Simulation summary

r2SCAN predicts that BaMoO$_3$(SeO$_3$) in P2$_1$/c (calculated at 300 K) has an upper cut-off frequency enclosing 50% of the integrated spectral thermal conductivity κ(ω) for 100 nm grains of 45 cm-1 and an upper cut-off frequency enclosing 90% of the integrated spectral thermal conductivity κ(ω) for 100 nm grains of 347 cm-1.
r2SCAN gives BaPr$_2$CoS$_5$ in I4/mcm (calculated at 300 K) an upper cut-off frequency enclosing 50% of the integrated spectral thermal conductivity κ(ω) for 100 nm grains of 50 cm-1 and an upper cut-off frequency enclosing 90% of the integrated spectral thermal conductivity κ(ω) for 100 nm grains of 154 cm-1.
r2SCAN+U gives MnPdAsO6 in C2/c (at 600 K) an upper cut-off frequency enclosing 50% of the integrated spectral thermal conductivity κ(ω) for 100 nm grains of 107 cm-1 and an upper cut-off frequency enclosing 90% of the integrated spectral thermal conductivity κ(ω) for 100 nm grains of 261 cm-1.
r2SCAN+U predicts that CoIn2O4 in Fd-3m (at 600 K) has an upper cut-off frequency enclosing 50% of the integrated spectral thermal conductivity κ(ω) for 100 nm grains of 75 cm-1 and an upper cut-off frequency enclosing 90% of the integrated spectral thermal conductivity κ(ω) for 100 nm grains of 174 cm-1.
r2SCAN+rVV10 predicts that orthorhombic silicon diphosphide in Pnma (calculated at 600 K) has an upper cut-off frequency enclosing 50% of the integrated spectral thermal conductivity κ(ω) for 100 nm grains of 104 cm-1 and an upper cut-off frequency enclosing 90% of the integrated spectral thermal conductivity κ(ω) for 100 nm grains of 202 cm-1.
r2SCAN gives calcium peroxide in Pna2$_1$ (calculated at 300 K) an upper cut-off frequency enclosing 50% of the integrated spectral thermal conductivity κ(ω) for 100 nm grains of 127 cm-1 and an upper cut-off frequency enclosing 90% of the integrated spectral thermal conductivity κ(ω) for 100 nm grains of 258 cm-1.
r2SCAN predicts that NaYMgWO$_6$ in P2$_1$ (calculated at 300 K) has an upper cut-off frequency enclosing 50% of the integrated spectral thermal conductivity κ(ω) for 100 nm grains of 68 cm-1 and an upper cut-off frequency enclosing 90% of the integrated spectral thermal conductivity κ(ω) for 100 nm grains of 187 cm-1.
r2SCAN gives Sr$_3$GeO$_5$ in P4/ncc (calculated at 300 K) an upper cut-off frequency enclosing 50% of the integrated spectral thermal conductivity κ(ω) for 100 nm grains of 64 cm-1 and an upper cut-off frequency enclosing 90% of the integrated spectral thermal conductivity κ(ω) for 100 nm grains of 170 cm-1.
r2SCAN+U gives sarcopside-type cobalt orthophosphate (calculated at 300 K) an upper cut-off frequency enclosing 50% of the integrated spectral thermal conductivity κ(ω) for 100 nm grains of 79 cm-1 and an upper cut-off frequency enclosing 90% of the integrated spectral thermal conductivity κ(ω) for 100 nm grains of 194 cm-1.
r2SCAN+rVV10 predicts that lead zirconium oxide in R$\bar{3}$ (calculated at 600 K) has an upper cut-off frequency enclosing 50% of the integrated spectral thermal conductivity κ(ω) for 100 nm grains of 47 cm-1 and an upper cut-off frequency enclosing 90% of the integrated spectral thermal conductivity κ(ω) for 100 nm grains of 258 cm-1.
r2SCAN+rVV10 gives MnGaAlSe$_4$ in I$\bar{4}$ (calculated at 300 K) an upper cut-off frequency enclosing 50% of the integrated spectral thermal conductivity κ(ω) for 100 nm grains of 49 cm-1 and an upper cut-off frequency enclosing 90% of the integrated spectral thermal conductivity κ(ω) for 100 nm grains of 97 cm-1.
r2SCAN predicts that Ba$_2$Mg$_2$As$_2$O in C2/m (calculated at 300 K) has an upper cut-off frequency enclosing 50% of the integrated spectral thermal conductivity κ(ω) for 100 nm grains of 54 cm-1 and an upper cut-off frequency enclosing 90% of the integrated spectral thermal conductivity κ(ω) for 100 nm grains of 160 cm-1.
r2SCAN+rVV10 gives CsHoCoSe$_3$ in Cmcm (calculated at 600 K) an upper cut-off frequency enclosing 50% of the integrated spectral thermal conductivity κ(ω) for 100 nm grains of 45 cm-1 and an upper cut-off frequency enclosing 90% of the integrated spectral thermal conductivity κ(ω) for 100 nm grains of 107 cm-1.
r2SCAN predicts that Ba$_2$As$_2$O$_5$ in P2$_1$/c (calculated at 300 K) has an upper cut-off frequency enclosing 50% of the integrated spectral thermal conductivity κ(ω) for 100 nm grains of 47 cm-1 and an upper cut-off frequency enclosing 90% of the integrated spectral thermal conductivity κ(ω) for 100 nm grains of 194 cm-1.
r2SCAN+rVV10 gives SrY2Se4 in Cmcm (at 300 K) an upper cut-off frequency enclosing 50% of the integrated spectral thermal conductivity κ(ω) for 100 nm grains of 66 cm-1 and an upper cut-off frequency enclosing 90% of the integrated spectral thermal conductivity κ(ω) for 100 nm grains of 176 cm-1.
r2SCAN+rVV10 predicts that Ba$_2$Cd$_2$As$_3$ in C2/m (calculated at 300 K) has an upper cut-off frequency enclosing 50% of the integrated spectral thermal conductivity κ(ω) for 100 nm grains of 41 cm-1 and an upper cut-off frequency enclosing 90% of the integrated spectral thermal conductivity κ(ω) for 100 nm grains of 96 cm-1.
r2SCAN+rVV10 predicts that Ca$_3$SbP in Pnma (calculated at 600 K) has an upper cut-off frequency enclosing 50% of the integrated spectral thermal conductivity κ(ω) for 100 nm grains of 128 cm-1 and an upper cut-off frequency enclosing 90% of the integrated spectral thermal conductivity κ(ω) for 100 nm grains of 246 cm-1.
r2SCAN predicts that Rb$_2$LiPO$_4$ in Cmc2$_1$ (calculated at 300 K) has an upper cut-off frequency enclosing 50% of the integrated spectral thermal conductivity κ(ω) for 100 nm grains of 48 cm-1 and an upper cut-off frequency enclosing 90% of the integrated spectral thermal conductivity κ(ω) for 100 nm grains of 174 cm-1.
r2SCAN+U predicts that 2H-cesium nickel trifluoride (calculated at 300 K) has an upper cut-off frequency enclosing 50% of the integrated spectral thermal conductivity κ(ω) for 100 nm grains of 143 cm-1 and an upper cut-off frequency enclosing 90% of the integrated spectral thermal conductivity κ(ω) for 100 nm grains of 269 cm-1.
r2SCAN+rVV10 predicts that SrCaZnSbAs in Cmc2$_1$ (calculated at 300 K) has an upper cut-off frequency enclosing 50% of the integrated spectral thermal conductivity κ(ω) for 100 nm grains of 51 cm-1 and an upper cut-off frequency enclosing 90% of the integrated spectral thermal conductivity κ(ω) for 100 nm grains of 151 cm-1.
r2SCAN gives Ca$_2$YBiO$_6$ in R3 (calculated at 300 K) an upper cut-off frequency enclosing 50% of the integrated spectral thermal conductivity κ(ω) for 100 nm grains of 77 cm-1 and an upper cut-off frequency enclosing 90% of the integrated spectral thermal conductivity κ(ω) for 100 nm grains of 189 cm-1.
r2SCAN+rVV10 predicts that PtSeS in P2$_1$/m (calculated at 300 K) has an upper cut-off frequency enclosing 50% of the integrated spectral thermal conductivity κ(ω) for 100 nm grains of 84 cm-1 and an upper cut-off frequency enclosing 90% of the integrated spectral thermal conductivity κ(ω) for 100 nm grains of 139 cm-1.
r2SCAN gives sodium cadmium phosphate in Pnma (calculated at 300 K) an upper cut-off frequency enclosing 50% of the integrated spectral thermal conductivity κ(ω) for 100 nm grains of 64 cm-1 and an upper cut-off frequency enclosing 90% of the integrated spectral thermal conductivity κ(ω) for 100 nm grains of 177 cm-1.
r2SCAN+rVV10 gives InSnTe in R$\bar{3}$m (calculated at 300 K) an upper cut-off frequency enclosing 50% of the integrated spectral thermal conductivity κ(ω) for 100 nm grains of 38 cm-1 and an upper cut-off frequency enclosing 90% of the integrated spectral thermal conductivity κ(ω) for 100 nm grains of 63 cm-1.